| crystal | space group | case | theory | remark | VBO relative to InP (DD-RSH-CAM, positive for a deeper VBM) [eV] |
|---|---|---|---|---|---|
| Ga(OH)2F (11-1) | P-1 | against: InP | band alignment in DD-RSH-CAM (as a correction to r2SCAN+rVV10) | about 0.5 eV less on a face of like energy | 6.29 |